DFT results

At the HSE06+D3 level, PtO₂ (space group P3̄1m) shows a magnetic moment of 0.00 Bohr magnetons per atom.
At the r2SCAN level, Mn₃Co₆Ge₂Si (space group Immm) shows a magnetic moment of 1.25 Bohr magnetons per atom.
At the r2SCAN level, LiCaAl₄ (space group F4̄3m) shows a magnetic moment of 0.00 Bohr magnetons per atom.
According to r²SCAN+rVV10, RbK₄Cl₅ (space group Pmmn) has a magnetic moment of 0.00 Bohr magnetons per atom.
At the PBE level, Li₆SeS₂ (space group P6̄2m) shows a magnetic moment of 0.00 Bohr magnetons per atom.
At the r2SCAN level, NaBeF₃ (space group P2₁3) shows a magnetic moment of 0.00 Bohr magnetons per atom.
At the r2SCAN level, Eu₃BiN (space group Pm3̄m) shows a magnetic moment of 4.20 Bohr magnetons per atom.
According to r²SCAN+U, CoSbF₆ (space group P2) has a magnetic moment of 0.00 Bohr magnetons per atom.
At the r2SCAN level, Mn₄CuSn₂Sb₂ (space group P6̄m2) shows a magnetic moment of 0.00 Bohr magnetons per atom.
According to r²SCAN+U, LuFe₄Hf₃O₁₂ (space group Pc) has a magnetic moment of 0.00 Bohr magnetons per atom.
According to HSEsol, TlAcTe₂ (space group R3̄m) has a magnetic moment of 0.00 Bohr magnetons per atom.
According to PBE, Zr₂TiIn (space group P4/mmm) has a magnetic moment of 0.00 Bohr magnetons per atom.